Calculations on an adlayer of TiCp on Si-terminated C49-TiSi2(021) (axes a < c < b) (1.9 nm² cell) with optB88-vdW//rev-vdW-DF2 (remark: not checked against measurements) yield an average formation energy per adsorbate at a coverage of 0.5 nm⁻², relative to bulk Ti and gas-phase CH4 and H2 of 2.84 eV, an average formation energy per adsorbate at a coverage of 1.1 nm⁻², relative to bulk Ti and gas-phase CH4 and H2 of 2.86 eV, an average formation energy per adsorbate at a coverage of 1.6 nm⁻², relative to bulk Ti and gas-phase CH4 and H2 of 2.86 eV, an average formation energy per adsorbate at a coverage of 2.1 nm⁻², relative to bulk Ti and gas-phase CH4 and H2 of 2.98 eV, an average formation energy per adsorbate at a coverage of 2.6 nm⁻², relative to bulk Ti and gas-phase CH4 and H2 of 3.17 eV and an average formation energy per adsorbate at a coverage of 3.2 nm⁻², relative to bulk Ti and gas-phase CH4 and H2 of 3.33 eV. With LAK on r2SCAN geometries, we obtain for an O atom (bonded to 2 In and 2 Zn; to 1 In and 2 Zn without the defect; 3.90 Å from the defect) at an O vacancy holding two H (charge 0; as two H on metals; the missing O was bonded to 4 In; nearest metals In at 2.1 Å, In at 2.1 Å, In at 2.3 Å, In at 2.5 Å and In at 3.5 Å) in amorphous indium zinc oxide with an atomic In:Zn ratio of 1:1 (remark: such values missed their lab check; a learned potential made the glass; includes a lasting rearrangement of the glass) a C_Q (e²qQ/h) of ¹⁷O of 2.46 MHz. With DFT-r2SCAN, we obtain for interstitial H in amorphous In-Ga-Zn oxide (In:Ga:Zn = 5:1:6) (charge -1, as a hydroxyl whose O is bonded to Zn at 2.02 Å, In at 2.13 Å, In at 2.37 Å, with the next O 1.91 Å from H) (remark: a learned potential made the glass; this method's wavenumbers just missed their lab check) an O-H stretching vibration wavenumber without anharmonic correction of 3310 cm⁻¹, an O–H distance of 0.987 Å and a Bader net charge on hydrogen of 0.62 e. Calculations on dimethylbis(methylcyclopentadienyl)hafnium adsorbed on a full inhibitor layer of (dimethylamino)trimethylsilane (bound by SiMe3(NMe2) + H* → SiC3H9* + C2H7N; 2.5 per nm²) on amorphous HfO2 with 6.7 OH per 100 Å² of surface (supercell area of 1.19 nm²) with r2SCAN+rVV10 (remark: one patch of a glass that a learned potential made) yield a nearest-neighbor distance from the molecule's Hf to inhibitor H of 3.42 Å, a vertical position of the precursor's Hf atom relative to the topmost non-hydrogen atom of the unperturbed layer, positive above of 1.2 Å and a q_Bader of the adsorbed molecule of 0.00 e. With r2SCAN+rVV10, we obtain for the reaction MoCl5 → MoCl4* + Cl* at a full inhibitor layer of ethanol (bound by EtOH + OH* → C2H5O* + H2O; 4.7 per nm²), less one molecule per cell, on amorphous Ta2O5 with 4.7 OH per 100 Å² of surface (supercell area of 1.27 nm²) (remark: not checked against measurements; one patch of a glass that a learned potential made; other bonds change too; the slab has a lower form) a reaction energy with the products still adsorbed, referenced to the separated reactants of -0.24 eV. Calculations on the aqueous cleavage of the Si-Ge bond of SiH(SiH3)2-GeH3 (a cluster model of SiGe) by OH⁻ (3 further explicit waters, etchant at 1 mol/L, associative path) with LC-ωPBE-D3(BJ)/SMD//B3LYP-D4 (remark: this method missed its lab check) yield a Gibbs free energy change from the separated reactants to the product complex at 25 °C of -40.4 kJ mol⁻¹. Calculations on a Ga atom (bonded to 4 O at 1.83 to 1.89 Å) in a-InGaZnO4 obtained at a quenching rate of 3 K ps⁻¹ (quenched sample no. 2, free of defects) with HSE06 on r2SCAN geometries (remark: such values missed their lab check; a learned potential made the glass) yield a C_Q(⁷¹Ga) of -6.4 MHz. With transition-state theory on optB88-vdW//r2SCAN+rVV10, we obtain for the reaction HfCp(OMe)3 → C8H13HfO3* + H* (by C-H scission; HfCp(OMe)3 = (cyclopentadienyl)trimethoxohafnium) at a full inhibitor layer of acetic acid (bound by AcOH → C2H3O2* + ½ H2; 7.4 per nm²) on bare W(110) (1.48 nm² cell, gas at 10 Pa) (remark: not checked against measurements; assumes that the H is carried off; the inhibitors move aside, over an unknown barrier; with estimated vibrations) a log10 of the net turnover frequency in s⁻¹ at 150 °C, neglecting competing reactions of -32.2, a log10 of the net turnover frequency in s⁻¹ at 250 °C, neglecting competing reactions of -27.5 and a log10 of the net turnover frequency in s⁻¹ at 350 °C, neglecting competing reactions of -24.3. Calculations on the reaction O-[C3H9Si]* + SiH(NMe2)3 → O-SiH(NMe2)2* + [C3H9Si]NMe2 (SiH(NMe2)3 = tris(dimethylamino)silane) at a full inhibitor layer of (dimethylamino)trimethylsilane (bound by SiMe3(NMe2) + H* → SiC3H9* + C2H7N; 2.8 per nm²) on amorphous SiO2 with 4.1 OH per 100 Å² of surface (cell footprint 1.45 nm², gas pressure set to 10 Pa) with transition-state theory on ωB97M-V//r2SCAN+rVV10 (remark: not checked against measurements; one patch of a glass that a learned potential made; the slab has a lower form; with estimated vibrations) yield a log10 of the net turnover frequency in s⁻¹ at 150 °C, neglecting competing reactions of -27.2, a log10 of the net turnover frequency in s⁻¹ at 250 °C, neglecting competing reactions of -22.7 and a log10 of the net turnover frequency in s⁻¹ at 350 °C, neglecting competing reactions of -19.6. With r2SCAN+rVV10, we obtain for the reaction O-H* + O-Hf(NMe2)3* → (O)2Hf(NMe2)2* + HNMe2 (later ligand exchange; following O-H* + Hf(NMe2)4 → O-Hf(NMe2)3* + HNMe2; the grafted Hf is bonded to two O and one OH of the surface) on hydroxylated monoclinic-phase ZrO2 (001), bridging OH site density 7.5 per nm² (surface supercell of 1.07 nm²) (remark: not checked against measurements; other bonds change too) a reaction energy to the separated products of 0.85 eV, a ΔE_rxn (adsorbed products, before desorption) of -0.19 eV and an energy of desorption of the gaseous product of 1.04 eV. Calculations on Ti(HI)(NH)I2 on the N/Ti-terminated (100) surface of TiN with rev-vdW-DF2 (remark: this method missed its lab check; some starts fell apart, so it may be short-lived) yield an E_f (vs. Ti(s), HI(g), NH3(g), H2(g)) of -5.57 eV. Calculations on O vacancy near the amorphous HfO2/amorphous InGaZn4O7 interface (d = 5.5 Å from interface 1 into a-InGaZn4O7, first shell 1 In / 3 Zn) with DFT-HSE06 (remark: one site in one model; shallow levels aren't counted; a nearby site is lower; a lower state of another sort isn't counted; a lower structure may be missing) yield a lowest-formation-energy charge state with the Fermi level at the valence band edge of amorphous InGaZn4O7 of 2 e and a charge state of lowest formation energy at the conduction band minimum of amorphous InGaZn4O7 of 0.00 e. With r2SCAN + Landauer transport, we obtain for O at the Σ3 (112)[1-10] symmetric tilt grain boundary (coherent twin) in bcc Mo (interstitial segregant, 1.37 atoms/nm² of boundary) (remark: this method missed its lab check on pure metals' clean boundaries; may not be converged) a segregation-induced change in GB specific resistance of 0.095 fΩ m², an area-normalized resistance of 0.755 fΩ m², a mean electron reflectivity of 47.6 % and a Landauer conductance per unit area of 0.6294 ×10¹⁵ S/m². Calculations on the aqueous cleavage of the Si-Si bond of Si(OH)3-SiH2OH (a cluster model of silicon) by water (3 further explicit waters, in pure water, associative path) with B3LYP-D4/C-PCM (remark: this method missed its lab check) yield a Gibbs free energy at 25 °C of the upper point relative to the lower point (points taken from the ωB97M-V barrier) of 111.6 kJ mol⁻¹. Calculations on GaN, layered hexagonal, buckling suppressed by constraint, Dy dopant on 16.7% of cation sites (fully relaxed, single Ga40Dy8N48 SQS) with DFT (LDA) (remark: not checked against measurements) yield an a-axis lattice parameter of 3.396 Å and a lattice constant c of 4.692 Å. Calculations on the reaction WO2Cl2* + H* → WO2Cl* + HCl* on Si-terminated tetragonal WSi2(112) with harmonic transition-state theory on optB88-vdW//rev-vdW-DF2 (remark: the same calculation in rev-vdW-DF2 missed its lab check on barriers) yield a log10 of the forward rate constant in s⁻¹ at 200 °C, per site at unit coverages of -6.5, a log10 of the forward rate constant in s⁻¹ at 300 °C, per site at unit coverages of -3.1, a log10 of the forward rate constant in s⁻¹ at 400 °C, per site at unit coverages of -0.7 and a base-10 logarithm of the per-site reverse rate constant in s⁻¹ at 300 °C and unit coverages of 4.8. Calculations on HF adsorbed on a free monolayer of MoSe2 (coverage 0.66 per nm², intact) with r2SCAN+rVV10 yield a slab deformation energy of 0.00 eV, a distortion energy of the adsorbate, E_dist,ads of 0.01 eV, an interaction energy between the deformed adsorbate and the deformed surface of -0.17 eV, a nonlocal correlation contribution to the adsorption energy (dispersion) of -0.06 eV, a ΔZPVE upon adsorption of 0.03 eV and a highest harmonic vibrational frequency of the adsorbate of 3868 cm⁻¹. With rev-vdW-DF2, we obtain for Al(CH3)2F* on Rh(111) (remark: some starts fell apart, so it may be short-lived) a nearest surface Rh distance from adsorbate Al of 2.45 Å, a nearest surface Rh distance from adsorbate C of 2.18 Å, a longest Al-C bond length in the adsorbate of 2.29 Å and a r(Al–F) within the adsorbate of 1.67 Å. With B2GP-PLYP-D3(BJ)//ωB97X-D3(BJ), we obtain for the gas-phase ion-pair formation e⁻ + MoCp(OMe) → Mo(OMe)⁺ + Cp⁻ + e⁻ (remark: not checked against measurements) a minimum energy thermochemically required for the reaction at 0 K of 9.67 eV. With DD-RSH-CAM, we obtain for F_i in cubic indium sesquioxide (remark: a lower state may be missing; this method missed its lab check on levels) a no-phonon line energy for electron trapping by the defect in charge state 0 of 1.72 eV, a dFC (electron capture, initial charge state 0) of 1.68 eV, a ⟨ħω⟩ (e⁻ capture, initial q = 0) of 44 meV, a lower bound on the Huang–Rhys factor S for electron capture in charge state 0 of 38.2 and a classical barrier for electron capture by multiphonon emission at a center of charge 0 of 0.00 eV. With r2SCAN+rVV10, we obtain for Se-doped wurtzite ZnO (8.33% anion substitution) (Zn48O44Se4 supercell, zero stress) (remark: not checked against measurements) a static dielectric constant perpendicular to c at fixed strain of 9.32 and an εzz (static, z ∥ c) at constant strain of 10.50. With ωB97M-V//ωB97X-D3(BJ), we obtain for gaseous Ir(N2)⁺ (cation of: (dinitrogen)iridium) a ground state multiplicity M of 3. With LAK on r2SCAN geometries, we obtain for an O atom (bonded to 2 Ga; 3.69 Å from the defect) at an O vacancy (charge 0; the missing O was bonded to 3 In; nearest metals In at 1.8 Å, In at 2.0 Å, In at 2.0 Å, Ga at 3.2 Å and In at 3.6 Å) in amorphous In-Ga oxide (In:Ga = 1:1) (remark: such values missed their lab check; a learned potential made the glass) a C_Q (e²qQ/h) of ¹⁷O of -5.04 MHz. Calculations on the gas-phase dissociative electron attachment e⁻ + SnCpMe3 → SnMe3 + Cp⁻ with PBE0-D3(BJ)//ωB97X-D3(BJ) (remark: not checked against measurements) yield a minimum energy thermochemically required for the reaction at 0 K of 0.66 eV.